* BaSr3Si6 (space group Amm2): GAM (remark: doubtful: it includes the strain energy of another functional's geometry) mixing energy relative to Sr$_2$Si$_3$ and Ba$_2$Si$_3$ in the Cmcm structure 3.560 meV/atom